First-principles data

At the vdW-DF-cx level, Ni$_{2}$IrGeSi$_{2}$ (Pm) shows a formation energy of -0.39 eV atom⁻¹. According to TPSS, sulvanite Cu3NbS4 (P-43m) has a formation energy of -0.51 eV atom⁻¹. At the optB86b-vdW level, TaNbSe5 (I4mm) (remark: doubtful: it includes the strain energy of another functional's geometry) shows a formation energy of -0.15 eV atom⁻¹. At the PET-OMat-S (machine-learned potential) level, CoPdSe$_{2}$ (R-3m) shows a formation energy of -0.17 eV atom⁻¹. At the DFT (PBE) level, Al2SbAs (F-43m) (remark: doubtful: it includes the strain energy of another functional's geometry) shows a formation energy of -0.29 eV atom⁻¹. According to PET-OMat-S (machine-learned potential), Ga$_{5}$P$_{3}$As$_{2}$ (R3m) has a formation energy of -0.38 eV atom⁻¹. According to DFT (PBE), Al$_{2}$BiScO$_{6}$ (R3) has a formation energy of -2.57 eV atom⁻¹. According to PBE+U, CaNb2V2O11 (R-3m) has a formation energy of -2.83 eV atom⁻¹. At the TPSS level, Cd$_{2}$SeTe (P4/nmm) (initialized in the P4/nmm phase) (remark: doubtful: it includes the strain energy of another functional's geometry) shows a formation energy of -0.37 eV atom⁻¹. According to DFT (PBE), Hf$_{2}$SrBaO$_{6}$ (I-42m) has a formation energy of -3.38 eV atom⁻¹. At the SevenNet-0 (machine-learned potential) level, SnCuAg$_{2}$ (Pm) shows a formation energy of 0.02 eV atom⁻¹. At the DFT (PBEsol) level, HfSn2SiO8 (Cmmm) shows a formation energy of -2.41 eV atom⁻¹.